First-principles data

crystal, space group, system, functional, result
LaNd2SnO, P4/mmm, -, DFT (LDA), calculated VBM–CBM gap 0.00 eV
Mg4PdHg2, R-3m, in the Mg4PdZn2 lattice, HISS, D(E) averaged from about 0.2 eV below to about 0.2 eV above EF 0.246 states/eV per atom
C10H6I2N2O4, P-1, -, r2SCAN+D3(BJ), volume per atom 13.1 Å3/atom
Bi2YS4Cl, C2/m, under 1.5 GPa, DFT-r2SCAN, me* 0.27 m_0
Hg3Zn3SSe5, P3m1, in the Hg3Cd3SSe5 lattice, PET-MAD-S 1.6 (machine-learned potential), isotropic shear modulus μ (Hill approximation) 19.84 GPa; polycrystalline Young's modulus (Hill) 49.01 GPa; single-crystal elastic constant C11 55.69 GPa; single-crystal elastic constant C12 19.38 GPa; single-crystal elastic constant C13 13.45 GPa; single-crystal elastic constant C33 74.36 GPa
RbLi2BrCl2, Immm, +0.8% [010] uniaxial strain, DFT-r2SCAN, me* 0.41 m_0
MgCdGe, F-43m, -, HISS, calculated minimum direct band gap 0.763 eV
ScAgNiGa, P63mc, -, revTPSS, D(E) averaged from about 0.2 eV below to about 0.2 eV above EF 0.547 states/eV per atom